Simulation summary

- the aqueous cleavage of the Si-N bond of Si(NH2)2F-NHSiH3 (a cluster model of silicon nitride) by NH2O⁻, 3 further explicit waters, etchant at 1 mol/L, associative path: ωB97M-V/SMD//B3LYP-D4 (remark: this method missed its lab check) relative electronic energy of the pre-reactive complex (separated reactants set to zero) -36.1 kJ mol⁻¹, E_el(TS1, Si-O formation) − E_el(separated reactants) -17.8 kJ mol⁻¹, first-intermediate (adduct) electronic energy relative to the free reactants -98.1 kJ mol⁻¹, relative electronic energy of TS2 (H transfer, separated reactants as zero) -62.6 kJ mol⁻¹, electronic energy change on forming the second intermediate (an adduct) from the isolated reactants -88.3 kJ mol⁻¹, ΔE_el(TS3, Si–O formation) vs. separated reactants -34.8 kJ mol⁻¹
- the aqueous oxidation of the Ge-H bond of Ge(GeH3)3-H (a cluster model of germanium) by HO2⁻, 3 further explicit waters, etchant at 1 mol/L, one-step oxidation: ωB97M-V/SMD//B3LYP-D4 (remark: this method missed its lab check) relative electronic energy of the pre-reactive complex (separated reactants set to zero) -29.4 kJ mol⁻¹, ΔE_el(separated reactants → product complex) -390.8 kJ mol⁻¹
- Si–O hydrolysis by H2O(l) in borosilicate glass modeled as the Si(OH)3–OB(OH)2 cluster, 3 further explicit waters, in pure water, associative path: ωB97M-V/SMD//B3LYP-D4 (remark: this method missed its lab check) relative electronic energy of the pre-reactive complex (separated reactants set to zero) -48.5 kJ mol⁻¹, E_el(TS1, Si-O formation) − E_el(separated reactants) -11.2 kJ mol⁻¹, first-intermediate (adduct) electronic energy relative to the free reactants -13.9 kJ mol⁻¹, electronic energy of the second saddle point (2 H transferred) relative to the separated-reactant asymptote 15.1 kJ mol⁻¹, electronic energy change on forming the second intermediate (an adduct) from the isolated reactants 7.1 kJ mol⁻¹, electronic energy at the third saddle point (breaking Si···O bond, transfer of H) with the separated reactants taken as zero 15.7 kJ mol⁻¹
- the aqueous cleavage of the In-O bond of In(OH)2(H2O)-OGa(OH)2(H2O) (a cluster model of an oxide of In, Ga, Zn or Sn, such as IGZO or ITO) by HF2⁻, 3 further explicit waters, etchant at 1 mol/L, a path on which the metal first binds the new group: ωB97M-V/SMD//B3LYP-D4 (remark: this method missed its lab check; includes the metal's uptake of water; the metal may hold too few waters; forms with a further bridge, which can be much lower, were left out) relative electronic energy of the pre-reactive complex (separated reactants set to zero) -133.5 kJ mol⁻¹, electronic energy of the first transition state relative to the separated reactants (In-F forms and In-O breaks) -109.2 kJ/mol, electronic energy of the first intermediate (bond intact, new non-water ligand on the metal) relative to the separated reactants -153.7 kJ mol⁻¹, electronic energy of TS2 (In–F bond formation) relative to separated reactants -118.9 kJ mol⁻¹, electronic energy, with respect to the isolated reactants, of the second intermediate with the bond unbroken and a new group other than H2O bound to the metal centre -161.1 kJ mol⁻¹, relative electronic energy of TS3 (In-O scission, separated reactants set to zero) -121.2 kJ mol⁻¹